formula; symmetry; case; theory; remark; (4+/3+) level relative to the valence band maximum [eV]; (4+/3+) level's depth below the conduction band minimum [eV]
HfZrO4; P-1; interstitial Co atom (Co_i), an ordered alloy; r2SCAN with HSE06 band edges; "a lower state may be missing; less sure for a partly filled d or f shell; a charge may not be stable; an unsure finite-size correction; the carriers may be the host's own; the host's gap may be too narrow"; 0.23; 5.14